{"compound": "Mg2ZnPb3Se3Te3", "space_group": "P31m", "method": "DFT (r2SCAN)", "V/N [Å³/atom]": 31}
{"compound": "Ti6Nb2VZn3", "space_group": "Cmmm, No. 65", "system": "biaxially strained by -2.4% in the (001) plane", "method": "SOGGA11", "V/N [Å³/atom]": 17}
{"compound": "YIn2AlN4", "space_group": "Cmmm", "method": "DFT (PBEsol)", "lowest ω_opt(Γ) (< 0 if imaginary) [cm^-1]": 91.78}
{"compound": "CsAu2F3", "space_group": "Immm, No. 71", "method": "DFT-LDA", "V/N [Å³/atom]": 19}
{"compound": "Ir7In", "space_group": "Fm-3m, No. 225", "method": "DFT (PBEsol)", "E_f [eV/atom]": 0.1}
{"compound": "CsSnFBr2", "space_group": "P21/m, No. 11", "method": "hybrid DFT (HSE06)", "average distance between each Sn atom and its closest neighbour [angstrom]": 2.038}
{"compound": "CsScSTe", "space_group": "R3m, No. 160", "method": "hybrid DFT (HSE06)", "computed minimum direct band gap [eV]": 2.121}
{"compound": "Hf3TiRh4P4", "space_group": "P-43m", "method": "DFT (PBEsol)", "E_f [eV/atom]": -1.0}
{"compound": "Zr2GeS5Te", "space_group": "Cm, No. 8", "method": "DFT-LDA", "mixing energy relative to Ge3S5Te and Zr3S5Te in the P31m structure [meV/atom]": 58.72}
{"compound": "LaLuSi2O7", "space_group": "C2, No. 5", "method": "MACE-MPA-0 (machine-learned potential)", "E_f [eV/atom]": -3.4}
{"compound": "ZnZr3", "space_group": "Pmm2", "method": "DFT (PBEsol)", "remark": "without LO-TO splitting", "ω_max(Γ) [cm^-1]": 182}
{"compound": "NbSi", "space_group": "Cmcm", "method": "DFT (PBEsol)", "V/N [Å³/atom]": 15}
{"compound": "Cs2HgClBr3", "space_group": "Immm, No. 71", "method": "PET-MAD-S 1.6 (machine-learned potential)", "E_f [eV/atom]": -1.6}
{"compound": "AgCd2BO4", "space_group": "I-42m, No. 121", "system": "with the lattice vectors of AgZn2BO4", "method": "DFT (r2SCAN)", "lowest ω_opt(Γ) (< 0 if imaginary) [cm^-1]": -119.8}
{"compound": "RbNa2H3", "space_group": "Immm, No. 71", "method": "DFT (r2SCAN)", "lattice constant a [angstrom]": 3.875, "unit-cell parameter b [angstrom]": 4.753, "lattice parameter c [angstrom]": 11.95, "mass density [g/cc]": 2.029, "mean nearest-neighbour distance [angstrom]": 2.412, "average distance between Rb and its 8 nearest neighbours [angstrom]": 3.094}
{"compound": "Ag3NbSe4", "space_group": "P-43m, No. 215", "method": "PET-OMat-S (machine-learned potential)", "G_VRH [GPa]": 9.76, "VRH-averaged elastic modulus E [GPa]": 25.51, "elastic tensor component C11 [GPa]": 45.33, "elastic tensor component C12 [GPa]": 10.26, "elastic tensor component C44 [GPa]": 6.46, "Voigt-Reuss-Hill Poisson ratio ν_VRH": 0.306}
{"compound": "Ba2SrSnO", "space_group": "P4/mmm, No. 123", "method": "DFT (PBEsol)", "remark": "without LO-TO splitting", "ω_max(Γ) [cm^-1]": 202}
{"compound": "Tl2Ga2S3Te", "space_group": "P3m1", "system": "at 1 GPa", "method": "r²SCAN+D3(BJ)", "V/N [Å³/atom]": 26}
{"compound": "Pd4Cu", "space_group": "I4/mmm, No. 139", "method": "AM05", "remark": "doubtful", "DOS near EF (about ±0.2 eV) [states/eV per atom]": 1.773}
{"compound": "Ti3S2Te4", "space_group": "P3m1, No. 156", "method": "r²SCAN+rVV10", "B0 [GPa]": 32}
{"compound": "La2SeS3", "space_group": "Imm2", "method": "DFT-LDA", "remark": "doubtful: it includes the strain energy of another functional's geometry", "mixing energy relative to LaSe2 and LaS2 in the Immm structure [meV/atom]": -17.91}
{"compound": "ordered AgIn0.5Ga0.5Se0.5Te1.5", "space_group": "P1, No. 1", "method": "HSEsol", "B0 [GPa]": 50}
{"compound": "NaCu3O2", "space_group": "P-3m1", "method": "PBE0-1/3", "computed minimum direct band gap [eV]": 3.883}
{"compound": "LaPtSn3", "space_group": "I4mm", "method": "PET-OMAD-S (machine-learned potential)", "lowest ω_opt(Γ) (< 0 if imaginary) [cm^-1]": 25.73}